Simulation summary

wurtzite-type AlN, monodomain (0001) layer at a biaxial strain of -1%; DFT (LDA) (remark: not checked against measurements); piezoelectric modulus e<sub>33</sub> 1.46 C/m2; piezoelectric modulus e<sub>31</sub> -0.72 C/m2; piezoelectric modulus e<sub>15</sub> -0.43 C/m2; clamped-film piezoelectric coefficient e<sub>31</sub>,f -1.14 C/m2
cation-deficient wurtzite AlN with 2.08% of cation sites vacant to compensate O on 6.25% of anion sites, Al<sub>47</sub>N<sub>45</sub>O<sub>3</sub> supercell, -2% biaxial strain in the (0001) film plane; r2SCAN+rVV10; CN_eff(Al) 4.0; mean interatomic distance from Al to its bonded neighbors 1.864 angstrom; CN_eff(N) 4.0; mean interatomic distance from N to its bonded neighbors 1.867 angstrom; CN_eff(O) 3.0; mean interatomic distance from O to its bonded neighbors 1.807 angstrom
TiN(001)/a-Ta<sub>2</sub>O<sub>5</sub>/TiN(001) stack with 5.2 extra O atoms per nm², N atom (bonded to 5 Ti at 2.11 to 2.16 Å; in the electrode's outer plane) in a stack; LAK ΔSCF on r2SCAN geometries (remark: atoms' shifts narrowly missed their lab check; one small model of the interface); N 1s core-electron binding energy (CEBE) from the Fermi level, with one-line calibration to experiment 396.35 eV; N 1s core-level shift relative to the mean binding energy inside the electrode -0.86 eV
180° domain wall on (100) in polar orthorhombic (Pca21) HfO<sub>2</sub>, tetragonal pattern preserved, polar layers shifted by one half of the cell, strained -2% biaxially across the polar axis; HSE06 on r2SCAN+rVV10 geometries (remark: not checked against measurements); domain wall energy density 517.6 mJ/m²